Crystal & Symmetry & Method & Theoretical least direct gap [eV] \\
\hline
CaY2Te4 & P2/m & r²SCAN & 0.97 \\